We ran r2SCAN and r2SCAN+rVV10 on InZnF3 [Cmcm, orthorhombic] and found that its ε_inf is 39.1, its refraction index is 6.26, its birefringence δ is 8.656, its reflectance R (hν < Eg) is 0.525, its clamped-ion polarisability is 16.0 Å³ per formula unit and its max. polar LO freq. is 455 cm^-1.